{"compound": "TiZr2NbSi4", "space_group": "Pmmm", "system": "-1.2% biaxial strain in the (001) plane", "method": "DFT-PBE", "calculated energy gap [eV]": 0.00}
{"compound": "MgSnGe2N4", "space_group": "Cm", "method": "HSE06@PBE", "calculated energy gap [eV]": 1.60}
{"compound": "indium gallium aluminum phosphide InGa3Al2P6", "space_group": "R3", "system": "+1% uniaxial strain along [1-100]", "method": "vdW-DF", "calculated energy gap [eV]": 1.45}
{"compound": "rutile titanium(IV) oxide", "experiment": "band gap 3.0 eV (rutile)", "method": "r2SCAN0", "calculated energy gap [eV]": 4.38}
{"compound": "PtNi3Ge2Si2", "space_group": "P4mm", "method": "rVV10", "calculated energy gap [eV]": 0.00}
{"compound": "In2GaP3", "space_group": "I-4m2", "method": "PBEsol+D3", "calculated energy gap [eV]": 0.91}
{"compound": "barium zirconium titanium oxide Ba3ZrTi2O9", "space_group": "P4mm", "system": "+1.2% uniaxial strain along [100]", "method": "DFT-PBEsol", "calculated energy gap [eV]": 1.78}
{"compound": "gallium aluminum phosphide GaAl6P7", "space_group": "Cm", "system": "-3% biaxial strain in the (010) plane, other dimensions held", "method": "mBJ", "calculated energy gap [eV]": 2.05}